First-principles data

r²SCAN0+D4 predicts that the (0001) face of quartz (silica) (P3_221) (d_slab = 9.1 Å) has an IP of 10.3 eV. In the lab, SiO2 (amorphous) shows an ionisation energy of 9.4 eV. hybrid DFT (HSE06) predicts that a (110)-oriented film of silver chloride (ca. 10 Å thick, outermost silver exchanged for copper) has a computed E_g of 2.2 eV. DFT (LDA) predicts that neutral H in an interstitial position in ordered Ge1.5Si1.5N4 (P31c) (cell size N_atoms = 28) (remark: doubtful) has a total spin moment per cell of 0.000 Bohr magnetons and a maximum local spin moment of 0.000 Bohr magnetons. DFT-PBE predicts that a neutral In vacancy (next to 3 C and 1 O) in In2CO (P3m1) (vs. pure elements, 36 atoms/cell) has a defect formation energy of 4.3 eV. DFT-PBE predicts that HfZr2CN2 (I4mm) has an electronic density of states near the Fermi level (within about 0.2 eV) of 0.264 states/eV per atom. DFT-PBE predicts that a (110)-oriented RhNiAl2 surface (P4/mmm) (d_slab = 10.4 Å) (remark: doubtful: it includes the strain energy of another functional's geometry) has a γ_surf of 1.6 J m-2. rev-vdW-DF2 gives TaNbMo2Al12 (Pmmm) (remark: doubtful: the cells may differ in a second way, such as a distortion that only some of them made, so their differences needn't come from the stated change) an electronic density of states near the Fermi level (within about 0.4 eV) of 0.401 states/eV per atom. DFT-PBEsol gives a neutral As vacancy in CuAu-I Al0.5In0.5As (+2.4% biaxial strain in the (001) plane of the ordered structure, 32-atom supercell, referenced to the pure elements) a defect formation energy of 3.2 eV. PBE+D3(BJ) gives Ga2SeS (P3m1) a unit cell dimension a of 3.692 Å and a cell parameter along the c axis of 31.40 Å. r²SCAN0+D4 predicts that a (11-20)-oriented In2GaAl2P5 surface (R3m) (d_slab = 6.0 Å) has an IP of 6.4 eV. DFT-PBE gives the (010) surface of GdScSi2 (Amm2) (12.5 Å film) a mean NN distance of 2.650 Å, a slab thickness between the outermost nuclei of 10.59 Å and a minimum interatomic distance of 2.385 Å. DFT-PBE gives a (11-20)-oriented wurtzite indium antimonide surface (d_slab = 9.4 Å) a CBM depth below vacuum of 3.8 eV. As measured, InSb (zincblende, F-43m) has an electron affinity of 4.59 eV (298 K).